First-principles data

When AuCl₆Cs₂Mn (P3̄m1, trigonal) (2 GPa) is calculated with DFT-PBE, the electronic DOS in a window of about ±0.2 eV centered on the Fermi energy is 0.436 states/eV per atom, the degree of spin polarisation around EF is 76.06 % and the maximum atom-resolved spin moment is 3.992 Bohr magnetons.
When BiCa₂O₆Ta (I4/m, tetragonal) is calculated with DFT (LDA), the unit cell dimension a is 5.696 Å, the c lattice constant is 8.341 Å, the mass per unit volume is 6.947 g cm⁻³ and the mean nearest-neighbour (NN) spacing is 2.088 Å.